Computed values

At the r²SCAN+rVV10 level, dilute-limit Ta incorporation in trigonal PtTe2 (P-3m1) (remark: it replaces Pt) shows a solution energy at the solubility limit of 1.46 eV, a volume change of the host lattice of 6.0 Å³ per solute atom and an impurity moment μ_imp of 0.7 μB. According to r²SCAN+rVV10, dilute-limit Cr incorporation in NiAs-type ScTe (remark: it replaces Sc) has a solution energy at the solubility limit of 1.36 eV, a volume change of the host lattice of -1.2 Å³ per solute atom and an impurity moment μ_imp of 4.0 μB. At the DFT (r2SCAN) level, dilute-limit Cr incorporation in hexagonal Fe3Sn (remark: it replaces Fe) shows a solution energy at the solubility limit of 0.54 eV, a volume change of the host lattice of 3.3 Å³ per solute atom and an impurity moment μ_imp of -3.1 μB. At the DFT (r2SCAN) level, dilute-limit Si incorporation in β-SV3 (remark: it replaces S) shows a solution energy at the solubility limit of 0.07 eV and a volume change of the host lattice of 3.3 Å³ per solute atom. At the r²SCAN+rVV10 level, dilute-limit Si incorporation in tetragonal BiIn (P4/nmm) (remark: it replaces In) shows a solution energy at the solubility limit of 1.00 eV and a volume change of the host lattice of -2.4 Å³ per solute atom. According to DFT (r2SCAN), dilute-limit Si incorporation in orthorhombic IrO8Ru3 (Immm) (remark: it replaces Ir) has a solution energy at the solubility limit of 1.35 eV and a volume change of the host lattice of -8.0 Å³ per solute atom. At the DFT (r2SCAN) level, dilute-limit Cu incorporation in cubic GaPd2Sc (Fm-3m) (remark: it replaces Pd) shows a solution energy at the solubility limit of 0.18 eV and a volume change of the host lattice of -2.4 Å³ per solute atom. According to DFT (r2SCAN), a dilute Co solute in A15 Nb3Al (Pm-3n) (remark: it replaces Al) has a solution energy at the solubility limit of 0.07 eV, a volume change of the host lattice of -4.7 Å³ per solute atom and an impurity moment μ_imp of 1.2 μB. At the DFT (r2SCAN) level, a dilute Mn solute in Sc3CoGa5 (P-62m) (remark: it replaces Co) shows a solution energy at the solubility limit of -0.02 eV, a volume change of the host lattice of 6.3 Å³ per solute atom and an impurity moment μ_imp of 3.3 μB. According to DFT (r2SCAN), a dilute Sr atom occupying a Ta lattice site in tetragonal N5Ta4 (I4/m) has a solution energy at the solubility limit of 3.21 eV and a volume change of the host lattice of 10.6 Å³ per solute atom. According to DFT (r2SCAN), dilute-limit Si incorporation in orthorhombic CrNiP (Pnma) (remark: it replaces P) has a solution energy at the solubility limit of 0.03 eV, a volume change of the host lattice of 0.0 Å³ per solute atom and an impurity moment μ_imp of -0.1 μB. According to DFT (r2SCAN), dilute-limit Cu incorporation in half-Heusler BiNiZr (remark: it replaces Bi) has a solution energy at the solubility limit of -1.30 eV and a volume change of the host lattice of -11.9 Å³ per solute atom. At the DFT (r2SCAN) level, a dilute Ta atom occupying an Y lattice site in AlB2-type B2Y (P6/mmm) shows a solution energy at the solubility limit of 0.64 eV and a volume change of the host lattice of -11.8 Å³ per solute atom. According to DFT (r2SCAN), dilute-limit Fe incorporation in cubic AuSc (Pm-3m) (remark: it replaces Au) has a solution energy at the solubility limit of 0.57 eV, a volume change of the host lattice of -5.0 Å³ per solute atom and an impurity moment μ_imp of 2.3 μB. According to DFT (r2SCAN), a dilute P solute in YNi2Si (Pnma) (remark: it replaces Si) has a solution energy at the solubility limit of 1.02 eV and a volume change of the host lattice of -2.5 Å³ per solute atom. According to DFT (r2SCAN), dilute-limit Ba incorporation in hexagonal Si2Y (remark: it replaces Y) has a solution energy at the solubility limit of 0.89 eV and a volume change of the host lattice of 16.1 Å³ per solute atom. At the DFT (r2SCAN) level, dilute-limit Ta incorporation in orthorhombic Ga3Zr2 (Fdd2) (remark: it replaces Zr) shows a solution energy at the solubility limit of 0.38 eV and a volume change of the host lattice of -6.6 Å³ per solute atom. According to DFT (r2SCAN), dilute-limit Pd incorporation in cubic AlCoMn2 (F-43m) (remark: it replaces Mn) has a solution energy at the solubility limit of 0.54 eV, a volume change of the host lattice of 6.1 Å³ per solute atom and an impurity moment μ_imp of 0.3 μB. At the DFT (r2SCAN) level, dilute-limit Ga incorporation in orthorhombic NiPd2Te2 (Ibam) (remark: it replaces Te) shows a solution energy at the solubility limit of 0.68 eV and a volume change of the host lattice of -7.7 Å³ per solute atom. According to DFT (r2SCAN), dilute-limit Zn incorporation in rock-salt NTi (remark: it replaces Ti) has a solution energy at the solubility limit of 1.08 eV and a volume change of the host lattice of 0.8 Å³ per solute atom. At the DFT (r2SCAN) level, a dilute B atom occupying a Si lattice site in MnP-type PdSi shows a solution energy at the solubility limit of 1.69 eV and a volume change of the host lattice of -7.1 Å³ per solute atom. At the DFT (r2SCAN) level, dilute-limit Al incorporation in D019 Co3Pt (remark: it replaces Co) shows a solution energy at the solubility limit of 0.78 eV and a volume change of the host lattice of 2.8 Å³ per solute atom. At the DFT (r2SCAN) level, dilute-limit Te incorporation in tetragonal CNTi2 (P4/mmm) (remark: it replaces N) shows a solution energy at the solubility limit of 6.93 eV and a volume change of the host lattice of 22.7 Å³ per solute atom. According to DFT (r2SCAN), dilute-limit Al incorporation in orthorhombic Ir3O8Ru (Immm) (remark: it replaces Ru) has a solution energy at the solubility limit of 0.31 eV and a volume change of the host lattice of -4.6 Å³ per solute atom. At the DFT (r2SCAN) level, dilute-limit P incorporation in orthorhombic Si4Y5 (Pnma) (remark: it replaces Si) shows a solution energy at the solubility limit of 0.67 eV and a volume change of the host lattice of -2.6 Å³ per solute atom. According to DFT (r2SCAN), a dilute Rh solute in ZrTi3N4 (Pm-3m) (remark: it replaces N) has a solution energy at the solubility limit of 2.66 eV and a volume change of the host lattice of 12.6 Å³ per solute atom. According to DFT (r2SCAN), dilute-limit Si incorporation in trigonal IrSn4 (P3_121) (remark: it replaces Sn) has a solution energy at the solubility limit of 0.89 eV and a volume change of the host lattice of -7.6 Å³ per solute atom. At the DFT (r2SCAN) level, dilute-limit Sn incorporation in tetragonal CaIrZn3 (P4/nmm) (remark: it replaces Zn) shows a solution energy at the solubility limit of 0.79 eV and a volume change of the host lattice of 9.0 Å³ per solute atom. According to DFT (r2SCAN), dilute-limit As incorporation in TiSi2-type Ge2Ti (remark: it replaces Ge) has a solution energy at the solubility limit of 0.50 eV and a volume change of the host lattice of 0.1 Å³ per solute atom. At the DFT (r2SCAN) level, dilute-limit Ni incorporation in fct CoPt (remark: it replaces Co) shows a solution energy at the solubility limit of -0.06 eV, a volume change of the host lattice of 0.9 Å³ per solute atom and an impurity moment μ_imp of 1.0 μB. At the DFT (r2SCAN) level, dilute-limit Cr incorporation in anti-ThCr2Si2-type BiGd2O2 (remark: it replaces Bi) shows a solution energy at the solubility limit of 1.10 eV, a volume change of the host lattice of 4.0 Å³ per solute atom and an impurity moment μ_imp of 4.4 μB. At the DFT (r2SCAN) level, dilute-limit P incorporation in tetragonal SiZr2 (I4/mcm) (remark: it replaces Si) shows a solution energy at the solubility limit of -0.05 eV and a volume change of the host lattice of -3.2 Å³ per solute atom.